| compound | space group | theory | partial DOS of Ca 3d states at E_F per eV and Ca atom | partial DOS of Rh 4d states at E_F per eV and Rh atom | partial DOS of Pt 5d states at E_F per eV and Pt atom | partial DOS of As 4s states at E_F per eV and As atom | partial DOS of As 4p states at E_F per eV and As atom |
|---|---|---|---|---|---|---|---|
| calcium rhodium platinum arsenide Ca2Rh3PtAs4 | P-4m2 | r²SCAN | 0.28 | 0.75 | 0.59 | 0.068 | 0.39 |